Computed values

compound & theory & result \\
\hline
oxygen diffusion through the O-Si⁴⁺-O unit at site 1 of a-SiO$_2$ model E (Si-O-Si bond angles 112° and 160°) & HSE06 (VASP, on relaxed structures, arrangements: 3, cutoff ev: 600, fock grid: Normal, force limit: 0.015) & energy change in the hop -0.260 eV \\
C-doped Ir Σ19(331) grain boundary (interstitial site 1) & r²SCAN & excess volume 0.803 Å; specific resistance 0.816 fΩ m² \\